| crystal | symmetry | system | method | result |
|---|---|---|---|---|
| InRu₄Zr₅ | P4/mmm | - | PET-OMat-S (machine-learned potential) | min. optical phonon freq. at Γ (imag. as negative) 44.13 cm^-1 |
| Ba2LaNbO6 | C2/m | +3% shear strain between [010] and [100] | PBEsol | energy difference ΔE with respect to the unstrained lattice 1.279 meV per atom; shearing stress 0.903 GPa |
| Cs₂GeBr₄ | I4/mmm | - | PBEsol | Voigt–Reuss–Hill shear modulus 7.68 GPa; aggregate Young's modulus Y (VRH) 20.16 GPa; c11 42.35 GPa; c12 5.76 GPa; c13 8.04 GPa |
| Au₃Cu₂La₂ | C2/m | - | PBEsol | volume per atom 20.1 Å^3/atom |